Simulation summary

Q: What does HSE06 give for a neutral arsenic-site vacancy in chromium diarsenide (CrAs2) [#34] (supercell of 36 atoms) (remark: doubtful: the moment doesn't fit the electron count, so bands are partly filled on this k-mesh)?
A: The calculated gap between filled and empty levels is 0.000 eV, the net spin moment of the cell is 0.750 μB and the largest spin moment on one atom is 3.286 μB.

Task: estimate the vdW-DF-C09 result for a tin atom occupying an antimony lattice site (4-fold site) in La2IrNi4Sb3 [#115] (with 8.33% tin).
Answer: density of states within about 0.4 eV of the Fermi level 0.900 states/eV per atom